high quartz (silica), +3.6% shear, axes [0001] and [11-20]
functional: GGA-PBEsol
average distance from each atom to its closest neighbor: 1.619 Å
d_min(Si–first shell): 1.616 Å
maximum first-shell bond length around silicon: 1.624 Å